DFT results

| Formula | Space group | Functional | Alloy formation energy referenced to the Cmcm phases of silicon and tin [meV atom⁻¹] |
|---|---|---|---|
| ordered Sn0.25Si0.75 | Cm, No. 8 | DFT-HSE06 | 101.7 |